Sc5Se4 [I4/m, tetragonal], Br_Se center, 1 out of 12 by rev-vdW-DF2 -> electronic density of states near the Fermi level (within about 0.4 eV) 0.862 states/eV per atom
LaNiSiN [P4/nmm, tetragonal], neutral V_La center, 32 atoms per supercell by vdW-DF2 -> electronic density of states near the Fermi level (within about 0.4 eV) 0.455 states/eV per atom